Calculated properties

At the r²SCAN with HSE06 band edges level, largely disordered Pt3Sr on amorphous ZrO2 with 7 O/nm² between them (remark: a learned potential made the glass; doubtful) shows a Schottky barrier height for holes of 2.573 eV.